wurtzite GaN(0001) sandwiched between short-circuited Ti(0001) electrodes, 8 cation planes thick, hcp Ti strained to fit the film, single domain / RPBE on r2SCAN+rVV10 geometries (remark: not checked against measurements; an electrode reconstructed; an interface reacted; carriers spilled into the film in r2SCAN+rVV10, so barriers and fields reflect a pinned band edge, not the interface) / out-of-plane electric field in the film (negative when opposite to the polarization) 6.6 MV/cm
hcp Mg (P63/mmc), (11-20) top surface, current along [0001], single crystal with fully diffuse surfaces / r2SCAN + a Boltzmann size-effect model / ρ_film (5 nm, 295 K) 10.7 μΩ·cm / ρ_film (10 nm, 295 K) 7.40 μΩ·cm / ρ_film (20 nm, 295 K) 5.54 μΩ·cm
Si dangling bond bonded to two C atoms and one N atom near the interface between nitrided SiO2 and 4H-SiC(11-20), 0.6 Å into the 4H-SiC from interface 1, total charge 0, reaction: Si-H → H in one of that atom's back bonds / r2SCAN + transition-state theory with a kT/h prefactor (remark: one path at one site in one model; the bonds that change differ from those named; the same calculation in HSE06 missed its lab check) / log10(k_f/s⁻¹) with zero-point energy correction at 125 °C -26.4 / log10(k_f/s⁻¹) with zero-point energy correction at 400 °C -10.1 / log10(k_reverse [s⁻¹]) at 125 °C, incl. ZPE 7.4 / log10(k_reverse [s⁻¹]) at 400 °C, incl. ZPE 9.9
the gas-phase dissociation CuHCl → CuH + Cl / r2SCAN-D4//ωB97X-D3(BJ) (remark: not checked against measurements; the double hybrid and the other functionals disagree) / bond dissociation energy (BDE) at 0 K 2.68 eV
the aqueous oxidation of the Si-Si bond of Si(AsH2)(SiH3)(OH)-SiH3 (a cluster model of silicon with arsenic) by HO2⁻, 3 further explicit waters, etchant at 1 mol/L, multistep oxidation / ωB97M-V/C-PCM//B3LYP-D4 (remark: this method missed its lab check) / Gibbs free energy of the reactant complex relative to the separated reactants at 25 °C -16.4 kJ mol⁻¹ / Gibbs free energy of the first transition state (Si-O bond formation) relative to the separated reactants at 25 °C 11.1 kJ mol⁻¹ / relative Gibbs energy of the intermediate adduct (25 °C, separated reactants taken as zero) -22.1 kJ mol⁻¹ / second transition-state free energy at 25 °C for silicon–oxygen bond formation with hydrogen transfer and cleavage of the Si–Si and O–O bonds, referenced to infinitely separated reactants 6.2 kJ mol⁻¹ / G(product complex) − G(separated reactants) at 25 °C -545.7 kJ mol⁻¹
reaction MoH2(EtCp)2(g) + 14 H2O(g) → Mo(s) + 14 CO(g) + 24 H2(g) / r2SCAN+rVV10//rev-vdW-DF2 (remark: this method missed its lab check, putting depositions too far uphill) / electronic energy of reaction 27.30 eV / reaction free energy at 200 °C with each gas at 1 bar 7.77 eV / reaction free energy at 300 °C with each gas at 1 bar 4.75 eV / reaction free energy at 400 °C with each gas at 1 bar 1.68 eV
sulfur at the coincidence-lattice interface between the (111) face of Cu and the (0001) face of Ti, 0.66 nm² of interface per solute atom, supercell with 4:3 surface cells, rotation angle 30°, in-plane strains in Ti of -0.6% and -0.6% / RPBE (remark: the same calculation in r2SCAN missed its lab check; an idealized interface, with no sites tried inside the Ti; the conductor would break within itself first) / Rice-Wang ΔW_sep per solute, solute retained on the cleaved Cu surface (< 0 embrittling) -0.71 eV
the gas-phase dissociation Sc(OH)3⁻ → Sc(OH)2⁻ + OH / ωB97M-V//ωB97X-D3(BJ) (remark: not checked against measurements) / ΔE of dissociation at 0 K 4.92 eV